First-principles data

According to HSEsol, Cd3MgSe2Te2 (space group P3m1, #156) has a calculated widest gap in the density of states around EF of 1.117 eV and a calculated energy gap between occupied and unoccupied states of 1.117 eV.

At the hybrid DFT (HSE06) level, Lu substituting for Sr (site 2 of 2) in α-SrSiO3 (space group C2/c) (1 in 6) shows a calculated widest gap in the density of states around EF of 5.977 eV and a calculated energy gap between occupied and unoccupied states of 0.000 eV.

According to r²SCAN+D3(BJ), Sr substituting for Ca in Ca2B2SiO7 (space group P-421m) (1 in 8) (remark: doubtful: the cell isn't fully relaxed) has a calculated widest gap in the density of states around EF of 6.514 eV and a calculated energy gap between occupied and unoccupied states of 6.514 eV.

According to r²SCAN+D3(BJ)-ATM, a Se atom occupying a S lattice site (Se_S) (site 1 of 3) in GaLi5S4 (space group P21/m, #11) (1/16 substitution) has a calculated widest gap in the density of states around EF of 3.279 eV and a calculated energy gap between occupied and unoccupied states of 3.279 eV.